First-principles data

Q: What does DFT-HSE06 give for Be on Si's site next to interstitial F in 4H-SiC (space group P63mc) (4H polytype, charge 0, spin 1/2, on the hexagonal site of Si, about Cs symmetry, nucleus: Si with 4 C at 1.85 to 1.91 Å, 1.85 Å from the atom with the most spin, mean of 2 alike) (remark: the isotropic part lacks core polarization)?
A: The weakest principal silicon-29 hyperfine coupling is 29.2 MHz, the median-magnitude eigenvalue of A(²⁹Si) is 30.0 MHz and the ²⁹Si principal hyperfine coupling constant of largest magnitude is 31.2 MHz.

Task: estimate the DFT-HSE06 result for substitutional Au next to substitutional Sb in Si-I (charge 0, spin 1, about C3v symmetry, nucleus: Si with 3 Si at 2.31 to 2.35 Å and 1 Au at 2.39 Å, 2.39 Å from the atom with the most spin, mean of 3 alike) (remark: the ground state is unsure; the isotropic part lacks core polarization).
Answer: weakest principal silicon-29 hyperfine coupling -33.6 MHz, median-magnitude eigenvalue of A(²⁹Si) -33.9 MHz and ²⁹Si principal hyperfine coupling constant of largest magnitude -79.7 MHz

Task: estimate the DFT-HSE06 result for a vanadium-on-Si substitution in beta-Si3N4 (space group P63/m, No. 176) (charge -1, spin 1, about Cs symmetry, nucleus: Si with 4 N at 1.67 to 1.75 Å, 2.96 Å from the atom with the most spin, mean of 2 alike) (remark: the isotropic part lacks core polarization).
Answer: weakest principal silicon-29 hyperfine coupling -9.12 MHz, median-magnitude eigenvalue of A(²⁹Si) -9.62 MHz and ²⁹Si principal hyperfine coupling constant of largest magnitude -11.7 MHz